Calculated properties

Crystal	System	Functional	Remark	Result
amorphous SiO2 with 4.1×10¹⁴ OH/cm²	reaction O-H* + O-AlEt2* → (O)2AlEt* + C2H6 (later ligand exchange; following O-H* + AlEt3 → O-AlEt2* + C2H6; the grafted Al is bonded to one O and one OH of the surface), in-plane supercell area 1.45 nm²	ωB97M-V//r2SCAN+rVV10 with a CCSD(T) cluster correction	r2SCAN+rVV10 missed its lab check on barriers; a higher saddle may lie on the way; one patch of a glass that a learned potential made	activation energy barrier (Ea) 0.62 eV; Eb,rev referenced to the adsorbed products 1.82 eV
glassy Si3N4	reaction Si-N + NH3 → Si-NH2 + H-N of one molecule with one Si-N bond, scission of a representative 1.74 Å bond, with 4 N around the attacked silicon and 3 Si around the leaving nitrogen, whose other bonds lie 109° and 130° from it	r2SCAN+rVV10	this method missed its lab check on reaction energies; a learned potential made the glass; other bonds change too; the attacked bond doesn't fully break	E(product) − E(empty glass) − E(free molecule) 1.57 eV